DFT results

wurtzite ZnO with Mg on 33.3% of the cation sites, stress-free, one quasi-random Zn32Mg16O48 cell
functional: GGA-PBEsol
remark: not checked against measurements
thickness-mode electromechanical coupling coefficient kt²: 11.2 %

wurtzite AlN with Be on 12.5% of the cation sites and Ge on 12.5% of the cation sites, stress-free, one quasi-random Al36Be6Ge6N48 cell
functional: LDA
remark: the same calculation in r2SCAN+rVV10 missed its lab check
thickness-mode electromechanical coupling coefficient kt²: 5.9 %

wz-AlN with Hf and compensating vacancies on 6.25% and 2.08% of the cation lattice sites, respectively, (0001) film, +2% epitaxial strain, one Al44Hf3N48 SQS supercell
functional: LDA
remark: the same calculation in r2SCAN+rVV10 missed its lab check
thickness-mode electromechanical coupling coefficient kt²: 20.0 %

wurtzite AlN:O with 6.25% anion-site substitution and 2.08% of cation sites vacant for charge compensation, (0001) thin film biaxially strained by 0%, Al47N45O3 simulation cell
functional: r²SCAN
remark: the same calculation in r2SCAN+rVV10 missed its lab check
thickness-mode electromechanical coupling coefficient kt²: 6.4 %

wurtzite GaN doped with 16.7% Lu on the cation sites, (0001) film, +1% epitaxial strain, one Ga40Lu8N48 SQS supercell
functional: GGA-PBEsol
remark: not checked against measurements
thickness-mode electromechanical coupling coefficient kt²: 6.6 %

wurtzite GaN doped with 33.3% Gd on the cation sites, (0001) film, +1% epitaxial strain, one Ga32Gd16N48 SQS supercell
functional: r²SCAN
remark: not checked against measurements
thickness-mode electromechanical coupling coefficient kt²: 8.9 %

wurtzite GaN doped with 50% Lu on the cation sites, 0 GPa, Ga24Lu24N48 quasirandom supercell, single configuration
functional: HSE
remark: not checked against measurements
thickness-mode electromechanical coupling coefficient kt²: 20.8 %

wurtzite Al0.83Sc0.17N with Gd on 12.5% of the cation sites, stress-free, one quasi-random Al34Sc8Gd6N48 cell
functional: LDA
remark: the same calculation in r2SCAN+rVV10 missed its lab check
thickness-mode electromechanical coupling coefficient kt²: 17.9 %

wurtzite AlN with Mg on 16.7% of the cation sites and Hf on 16.7% of the cation sites, (0001) film at -3% biaxial strain, one quasi-random Al32Mg8Hf8N48 cell
functional: LDA
remark: the same calculation in r2SCAN+rVV10 missed its lab check
thickness-mode electromechanical coupling coefficient kt²: 8.5 %

wurtzite AlN doped with 41.7% Sc on the cation sites, (0001) film, -1% epitaxial strain, one Al28Sc20N48 SQS supercell
functional: LDA
remark: the same calculation in r2SCAN+rVV10 missed its lab check; functionals disagree widely
thickness-mode electromechanical coupling coefficient kt²: 29.6 %

wurtzite AlN doped with 41.7% Lu on the cation sites, 0 GPa, Al28Lu20N48 quasirandom supercell, single configuration
functional: HSE
remark: the same calculation in r2SCAN+rVV10 missed its lab check
thickness-mode electromechanical coupling coefficient kt²: 19.7 %

wurtzite Al0.75Sc0.25N co-doped with Ca (8.33% of cation sites) and Zr (8.33% of cation sites), 0 GPa, Al28Sc12Zr4Ca4N48 quasirandom supercell, single configuration
functional: GGA-PBEsol
remark: the same calculation in r2SCAN+rVV10 missed its lab check
thickness-mode electromechanical coupling coefficient kt²: 26.4 %